DFT results

DFT (r2SCAN) gives a (110)-oriented surface of MgGa₂SiN₄ (I4̄2m, no. 121) (remark: from the mean of two faces 0.9 eV apart) a semilocal electron affinity of 2.77 eV and a semilocal ionisation energy of 6.08 eV.
r2SCAN+rVV10 predicts that a (112̄0)-oriented surface of AgTaWO₆ (R3, no. 146) (remark: a learned potential puts a cut that couldn't be used 0.31 J/m² lower) has a semilocal electron affinity of 5.72 eV and a semilocal ionisation energy of 7.76 eV.
r2SCAN+rVV10 predicts that a (010)-oriented surface of MgHg₂Te₃ (Cc, no. 9) has a semilocal electron affinity of 4.76 eV and a semilocal ionisation energy of 5.43 eV.
r2SCAN+rVV10 gives a (110)-oriented surface of pyrochlore Bi₂Sn₂O₇ (remark: the crystal distorts in a learned potential) a semilocal electron affinity of 3.30 eV and a semilocal ionisation energy of 6.41 eV.
DFT (r2SCAN) predicts that a (110)-oriented surface of Ca₂Si₅N₈ (Cc, no. 9) has a semilocal electron affinity of 1.67 eV and a semilocal ionisation energy of 5.47 eV.
r2SCAN+rVV10 predicts that the (111) surface of Cs2SiF6 (Fm-3m) has a semilocal electron affinity of -0.20 eV and a semilocal ionisation energy of 7.95 eV.
r2SCAN+rVV10 predicts that a (001)-oriented surface of AgGa₃As₂Te₂ (P4̄m2, no. 115) has a semilocal electron affinity of 4.02 eV and a semilocal ionisation energy of 4.34 eV.
r2SCAN+rVV10 gives a (100)-oriented surface of β-ZnP₂ (P2₁/c, no. 14) a semilocal electron affinity of 3.59 eV and a semilocal ionisation energy of 4.54 eV.
r2SCAN+rVV10 gives the (11-24) surface of quartz-type BPO4 (P3121) a semilocal electron affinity of 2.59 eV and a semilocal ionisation energy of 10.66 eV.
r2SCAN+rVV10 predicts that the (0001) surface of Te4O9 (R-3) has a semilocal electron affinity of 4.06 eV and a semilocal ionisation energy of 6.90 eV.
r2SCAN+rVV10 predicts that a (111̄)-oriented surface of Zn₂Sn₂As₃P (C2, no. 5) has a semilocal electron affinity of 4.51 eV and a semilocal ionisation energy of 5.09 eV.
DFT (r2SCAN) predicts that a (0001)-oriented surface of corundum-type Mg₄Nb₂O₉ (remark: about 1.6 eV more on a face of like energy) has a semilocal electron affinity of 1.42 eV and a semilocal ionisation energy of 5.68 eV.